When Pd8Al2B (C2/m) is calculated with DFT (r2SCAN), the Fermi-level DOS projected onto Pd 4d orbitals (per eV per Pd atom) is 0.26, the Fermi-level DOS projected onto Al 3p orbitals (per eV per Al atom) is 0.32 and the Fermi-level DOS projected onto B 2p orbitals (per eV per B atom) is 0.33.
When Pd2AgBi2 (Immm) is calculated with DFT (r2SCAN), the Fermi-level DOS projected onto Pd 4d orbitals (per eV per Pd atom) is 0.26, the Fermi-level DOS projected onto Ag 4d orbitals (per eV per Ag atom) is 0.054, the Fermi-level DOS projected onto Bi 6s orbitals (per eV per Bi atom) is 0.048 and the Fermi-level DOS projected onto Bi 6p orbitals (per eV per Bi atom) is 0.57.
We ran DFT (r2SCAN) on TiAu4Zn5 (P4/mmm) and found that its Fermi-level DOS projected onto Ti 3d orbitals (per eV per Ti atom) is 0.88, its Fermi-level DOS projected onto Au 5d orbitals (per eV per Au atom) is 0.054 and its Fermi-level DOS projected onto Zn 3d orbitals (per eV per Zn atom) is 0.007.
When TaRuRhGe (I-4m2) is calculated with DFT (r2SCAN), the Fermi-level DOS projected onto Ta 5d orbitals (per eV per Ta atom) is 0.27, the Fermi-level DOS projected onto Ru 4d orbitals (per eV per Ru atom) is 0.19, the Fermi-level DOS projected onto Rh 4d orbitals (per eV per Rh atom) is 0.21, the Fermi-level DOS projected onto Ge 4s orbitals (per eV per Ge atom) is 0.005 and the Fermi-level DOS projected onto Ge 4p orbitals (per eV per Ge atom) is 0.11.